Calculated properties

Crystal	Space group	Functional	Result
Ag1 O2 Pd1	P2/m	r2SCAN shifted to the HSE06 gap	refractive index at 589 nm in a direction 14° from the a axis 3.89; refractive index along the b axis at 589 nm 4.06; index of refraction at 589 nm for light polarized 13° from the c-axis 4.35
As1 Hg1 K1 O4	I-4	r2SCAN with spin–orbit coupling	magnitude of the valence-band spin splitting 62 meV; energy separation of the spin-split conduction bands 0.00 meV
Ag2 Sn1 Zn2	P4/mbm	r²SCAN	ρ × λ (worst axis) 10.8 ×10⁻¹⁶ Ω m²
Ca3 Hf3 Mo1 N8	R-3m	r²SCAN	mean atoms-in-molecules (AIM) basin volume for Ca 11.8 Å³; mean atoms-in-molecules (AIM) basin volume for Hf 10.7 Å³; mean atoms-in-molecules (AIM) basin volume for Mo 9.6 Å³; mean atoms-in-molecules (AIM) basin volume for N 15.3 Å³